{"formula": "NiO6Sr2U", "sg": "#225", "xc": "TASK", "remark": "doubtful", "hole mass (harmonic mean over directions) [m_e]": 2.479}
{"formula": "Al2HfN4Zn", "sg": "#121", "xc": "PET-MAD-S 1.6 (machine-learned potential)", "lowest optical phonon at the zone centre (negative if imaginary) [cm⁻¹]": 177.7}